Simulation summary

We ran RPBE//r2SCAN+rVV10 on the reaction PH2C(CH3)3(g) → PHC(CH3)3* + H* (dissociative adsorption) at the two atoms of one dimer (bare Ge and bare Ge) on clean Ge(001)-(2×1) (2.56 nm² simulation cell) (remark: not checked against measurements) and found that its adsorption energy of the reactant before it reacts (negative values mean binding) is -0.39 eV and its reaction energy ΔE, separated reactants → product is -0.49 eV.

When the reaction O-InMe(dmp)* + H2O → O-In(OH)(dmp)* + CH4 (co-reactant's ligand exchange; following O-H* + InMe2(dmp) → O-InMe(dmp)* + CH4; the grafted In is bonded to one O of the surface; dmp = 3-dimethylaminopropyl) on (101)-oriented alpha-cristobalite SiO2 with a silanol number of 4.9 OH/nm2 (all single silanols) (computational cell spanning 1.63 nm^2) is calculated with rev-vdW-DF2//r2SCAN+rVV10 (remark: not checked against measurements), the ΔE_ads of the pre-reaction complex (negative when bound) is -0.66 eV, the reaction energy from separated reactants to separated products is -0.69 eV, the ΔE_rxn (separated reactants → separated products, best site found) is -0.89 eV, the ΔE (separated reactants → adsorbed products, before desorption) is -0.86 eV and the desorption energy of the gas-phase product is 0.17 eV.

We ran r2SCAN+rVV10 on the reaction H2O(g) + H* → OH* + H2(g) (exchange with a surface group; the molecule's H atom bonds to the surface group's H atom, and the rest of the molecule stays on the surface) at a surface Al atom on hydrogen-covered AlN(0001) (θ_H = 0.75 ML, cell area 1.00 nm²) (remark: not checked against measurements) and found that its adsorption energy of the reactant before it reacts (negative values mean binding) is -2.21 eV, its reaction energy from separated reactants to separated products is -1.79 eV, its reaction energy ΔE, separated reactants → adsorbed products (before desorption) is -1.85 eV and its desorption energy of the gaseous product is 0.06 eV.

When the etch step Cl2(g) → 2 Cl (each on 1 Si) (Cl2 breaking its Cl-Cl bond) on 4H-SiC(11-20), bare (in-plane supercell area: 1.07 nm2) is calculated with HSE06-D3(BJ)//r2SCAN+rVV10 (remark: not checked against measurements), the ΔE_ads before reaction (negative if bound) is -0.60 eV.